First-principles data

crystal  system  functional  average length of the N–Mo bonds anchoring the molecules to the surface [Å]  average length of the C–Mo bonds anchoring the molecules to the surface [Å]  average Bader charge on each molecule's largest adsorbed fragment [e]  shift in the slab cell's dipole moment on inhibitor coverage, relative to the uninhibited surface (positive end towards vacuum counted as positive) [e Å]
clean (110) facet of Mo  inhibitor layer of aniline (bound by aniline → C6H6N* + ½ H2), surface cell area 1.54 nm², 0.7 molecules nm⁻²  r2SCAN+rVV10  2.23  2.41  -1.42  0.50